We ran r2SCAN with HSE06 band edges on TaC deposited on β-Ga₂O₃(001) (remark: this method failed its lab check) and found that its Schottky barrier height for electrons is -0.10 eV and its Schottky barrier height for holes is 4.29 eV.